Calculated properties

CaMgAu4 [P6/mmm] | DFT (r2SCAN) | interband ε2 (0.5 eV) 3.0 | interband ε2 (0.75 eV) 2.3 | interband ε2 (1 eV) 12 | interband ε2 (1.25 eV) 15 | interband ε2 (1.5 eV) 18 | interband ε2 (2 eV) 8.3
MgZr7 [Fm-3m] | DFT (r2SCAN) | interband ε2 (0.5 eV) 91 | interband ε2 (0.75 eV) 58 | interband ε2 (1 eV) 35 | interband ε2 (1.25 eV) 34 | interband ε2 (1.5 eV) 31 | interband ε2 (2 eV) 17
Ti3Ga2Al3 [Pmmm] | DFT (r2SCAN) | interband ε2 (3 eV) 14 | interband ε2 (5 eV) 15
Zr4IrAu [P4/mmm] | DFT (r2SCAN) | interband ε2 (3 eV) 13 | interband ε2 (5 eV) 10
SrPd3In2 [P6_3/mmc] | DFT (r2SCAN) | interband ε2 (0.5 eV) 73 | interband ε2 (0.75 eV) 24 | interband ε2 (1 eV) 14 | interband ε2 (1.25 eV) 9.6 | interband ε2 (1.5 eV) 8.6 | interband ε2 (2 eV) 6.5
Mg5Cu3 [P4/mmm] | DFT (r2SCAN) | interband ε2 (0.5 eV) 32 | interband ε2 (0.75 eV) 23 | interband ε2 (1 eV) 32 | interband ε2 (1.25 eV) 27 | interband ε2 (1.5 eV) 25 | interband ε2 (2 eV) 16
YWC2 [Pnma] | DFT (r2SCAN) | interband ε2 (3 eV) 13 | interband ε2 (5 eV) 9.1
CaIr2Sb2 [P4/nmm] | DFT (r2SCAN) | interband ε2 (0.5 eV) 40 | interband ε2 (0.75 eV) 36 | interband ε2 (1 eV) 31 | interband ε2 (1.25 eV) 26 | interband ε2 (1.5 eV) 20 | interband ε2 (2 eV) 13
Y4Rh2Zn5 [P2/m] | DFT (r2SCAN) | interband ε2 (0.5 eV) 101 | interband ε2 (0.75 eV) 52 | interband ε2 (1 eV) 31 | interband ε2 (1.25 eV) 25 | interband ε2 (1.5 eV) 22 | interband ε2 (2 eV) 15
HfPd5Zn [P4/mmm] | DFT (r2SCAN) | interband ε2 (3 eV) 21 | interband ε2 (5 eV) 7.4
Ba2PdAg2 [C2/m] | DFT (r2SCAN) | interband ε2 (3 eV) 7.4 | interband ε2 (5 eV) 3.1
Ti2GeC MAX phase | DFT (r2SCAN) | interband ε2 (3 eV) 15 | interband ε2 (5 eV) 12
Pd4Au3Sb [I4/mmm] | DFT (r2SCAN) | interband ε2 (0.5 eV) 45 | interband ε2 (0.75 eV) 50 | interband ε2 (1 eV) 31 | interband ε2 (1.25 eV) 28 | interband ε2 (1.5 eV) 22 | interband ε2 (2 eV) 17
La5Al2Sn5 [C2/m] | DFT (r2SCAN) | interband ε2 (3 eV) 14 | interband ε2 (5 eV) 8.2
BaRh4Si4 [I4/m] | DFT (r2SCAN) | interband ε2 (3 eV) 9.2 | interband ε2 (5 eV) 6.7
Cu4ScTe4 [I-42m] | DFT (r2SCAN) | interband ε2 (3 eV) 11 | interband ε2 (5 eV) 8.7